Calculated properties

Within LDA, Hf1 In3 N4 in Pm-3m (+0.8% biaxial strain parallel to (110)) is found to have a near-Fermi-level density of states (DOS, window half-width ≈ 0.2 eV) of 0.265 states/eV per atom.

Within r²SCAN, Co2 La1 Si1 Sn1 in I4mm (cell parameters taken from LaCo2SiGe) is found to have a theoretical band-gap energy of 0.00 eV.

Within r²SCAN, Cs1 F6 Rb1 Te1 in P3 is found to have a volume per atom of 18.8 Å^3/atom.

Within GGA-PBEsol, L12 VRh3 (ε_[001] = -1.2%, uniaxial) (remark: without LO-TO splitting) is found to have a maximum zone-center phonon frequency (no LO-TO splitting) of 240 cm⁻¹.

Al1 B1 Ga2 N4 in P-42m (+1.5% biaxial strain parallel to (001)) was studied in PET-OMAD-S (machine-learned potential), where its volume per atom equals 9.7 Å^3/atom.

Within r²SCAN+D3(BJ)-ATM, zinc(II) sulfide (ZnS) in P3m1 (+1% biaxial strain parallel to (10-10)) is found to have a strain energy Es of 1.716 meV per atom and an average in-plane stress (σxx + σyy)/2 (tensile > 0) of 1.407 GPa.

Hf2 N2 O1 in I4/mmm was studied in PET-MAD-S 1.6 (machine-learned potential), where its volume per atom equals 17.4 Å^3/atom.

RbBrF in I4/mmm was studied in HSE06, where its volume per atom equals 27.6 Å^3/atom.

Sr2 Zn3 in Immm was studied in GGA-PBEsol, where its volume per atom equals 25.2 Å^3/atom.

Within r²SCAN+SOC, Sn1 Ti3 Zn2 in P4/mmm is found to have a formation energy from the elements of -0.20 eV atom⁻¹.

BeCdSn2Sb3As in Cm was studied in GGA-PBEsol, where its formation energy from the elements equals 0.00 eV atom⁻¹.

Within GGA-PBEsol, Pd2Cu3 in C2/m is found to have a volume per atom of 12.7 Å^3/atom.

Au1 Cu1 Mg1 Zn1 in F-43m (cell parameters taken from AuAgCuZn) was studied in r²SCAN, where its near-Fermi-level density of states (DOS, window half-width ≈ 0.2 eV) equals 0.249 states/eV per atom, its average electron speed at the Fermi level equals 13.19 10⁵ m/s, its direction-averaged ωp equals 8.794 eV and its (ρλ)_avg over directions equals 8.495 10⁻¹⁶ Ω m².

Cu1 La1 Mg1 in P-62m was studied in GGA-PBEsol, where its near-Fermi-level density of states (DOS, window half-width ≈ 0.2 eV) equals 0.802 states/eV per atom.

Within PET-MAD-S 1.6 (machine-learned potential), C2 La2 Si1 Sn1 Y4 in I4/mmm is found to have a formation energy from the elements of -0.62 eV atom⁻¹.

N2 Ti3 Zr1 in Imma (pressure: 4 GPa) was studied in r²SCAN, where its lattice constant a equals 6.158 Å, its cell length b equals 6.951 Å, its cell parameter along the c axis equals 7.295 Å, its ρ_calc equals 5.591 g/cm³, its average nearest-neighbor distance equals 2.090 Å and its shortest Zr nearest-neighbour distance equals 2.174 Å.